Calculated properties

Calculations on the (001) surface of Pb2InTe2Br (space group P21/m) with r2SCAN+rVV10 yield a surface energy of 0.30 J/m2.
Calculations on the OsReNb3(01-12) surface (space group #166) with r2SCAN meta-GGA yield a surface energy of 3.26 J/m2.
Calculations on the CrLiF6(01-1) surface (space group #148) with r2SCAN+U yield a surface energy of 0.12 J/m2.
Calculations on the (110) surface of La6ZnSnN2 (space group Fm-3m) with r2SCAN meta-GGA yield a surface energy of 0.99 J/m2.
With r2SCAN+rVV10, we obtain for the Sc6Cs2Te9(0001) surface (space group #189) a surface energy of 0.30 J/m2.
With r2SCAN+rVV10, we obtain for the Ga2PtIrMg3Li(0001) surface (space group #164) a surface energy of 0.65 J/m2.
Calculations on the AuBa2I3(210) surface (space group #11) with r2SCAN+rVV10 yield a surface energy of 0.37 J/m2.
Calculations on the ZrAgCsS3(11-1) surface (space group #11) with r2SCAN+rVV10 yield a surface energy of 0.52 J/m2.
Calculations on the (100) surface of ThSi (space group Fm-3m) with r2SCAN+rVV10 yield a surface energy of 1.14 J/m2.
With r2SCAN meta-GGA, we obtain for the MoW4(112) surface (space group #139) a surface energy of 3.73 J/m2.
Calculations on the (0001) surface of Ge3B7As3N7 (space group P3) with r2SCAN meta-GGA yield a surface energy of 0.03 J/m2.
Calculations on the (100) surface of InGaAs2 (space group F-43m) with r2SCAN+rVV10 yield a surface energy of 0.91 J/m2.
With r2SCAN meta-GGA, we obtain for the CuLuCaS3(001) surface (space group #62) a surface energy of 0.72 J/m2.
Calculations on the Zr6CN3(2-1-16) surface (space group #146) with r2SCAN meta-GGA yield a surface energy of 2.12 J/m2.
Calculations on the (211) surface of Co2TaAl (space group Fm-3m) with r2SCAN meta-GGA yield a surface energy of 3.13 J/m2.
With r2SCAN meta-GGA, we obtain for the Zn4Ir3Ni(110) surface (space group #229) a surface energy of 1.94 J/m2.